Q: What does RPBE on r2SCAN geometries give for interstitial Mg in MoC (P-6m2) (remark: not checked against measurements)?
A: The Mg defect formation energy (reference: elemental bulk Mg) is 8.04 eV.

Q: What does HSE06 on r2SCAN geometries give for MgZnO2:Nb (space group Pmc2₁) with Nb substituting 12.5% of Mg, [Nb_Mg] = 2.6×10²¹ cm⁻³ (ordered alloy, periodic array of neutral dopants, at the undoped r2SCAN lattice, no spin-orbit coupling) (remark: this method missed its lab check)?
A: The theoretical bandgap shift of the undoped host with the same number of added electrons and a uniform compensating background is -0.304 eV, the shift of the absorption edge to higher energy in the dopant-free host with the same number of extra electrons in jellium is 1.417 eV, the m*_e,opt of the undoped host at matched carrier density with jellium compensation is 0.547 m0 and the unscreened ħω_p (undoped host, same electron count, jellium background) is 2.58 eV.

Task: estimate the r2SCAN meta-GGA result for Na_i in V2AlC (P63/mmc, No. 194).
Answer: local magnetic moment on Na 0 μ_B, relaxation volume 19.4 Å^3, d_min(Na-Al) 2.19 angstrom and d_min(Na-V) 2.48 angstrom

Task: estimate the r2SCAN meta-GGA result for interstitial H in amorphous Ga-Sn-Zn oxide (Ga:Sn:Zn = 1:2:4) (charge 0, with H bonded to Zn at 1.81 Å, and 2.33 Å from the nearest O) (remark: a learned potential made the glass).
Answer: QTAIM charge of H -0.09 e